## chalcopyrite ZnSnSb2
PET-MAD-S 1.6 (machine-learned potential) results
lowest optical-branch frequency at the BZ center (negative for an imaginary mode): 56.84 cm^-1

## CoAuNi2Ge4 [Pm, monoclinic]
PBEsol results
average of the 10 shortest interatomic distances from the Au site: 2.696 angstrom

## MgFeO2 [Pmmm, orthorhombic], +1% biaxial strain in the (001) plane, other dimensions held
PBEsol results
remark: doubtful
electronic DOS in a window of about ±0.4 eV centered on the Fermi energy: 0.704 states/eV per atom

## Si5C3 [Cm, monoclinic], -0.8% biaxial strain in the (001) plane
PBE results
electronic DOS in a window of about ±0.2 eV centered on the Fermi energy: 0.116 states/eV per atom

## In3PAs2 [Pmm2, orthorhombic]
MACE-MPA-0 (machine-learned potential) results
B_0: 58 GPa

## Cu2SnAg [P-6m2, hexagonal]
r²SCAN results
formation energy per atom: 0.21 eV per atom

## MnSe2 [Pnma]
LDA results
electronic DOS in a window of about ±0.4 eV centered on the Fermi energy: 0.618 states/eV per atom
largest local spin magnetic moment μ_spin: 2.219 μ_B
experiment: MnSe2 (cubic, Pa-3): ordered moment = 5 μB (for Mn, 4.2 K)

## HgZn7SeTe7 [Pm, monoclinic], +2% uniaxial strain along [001]
HSE06@PBE results
calculated E_g (direct): 1.198 eV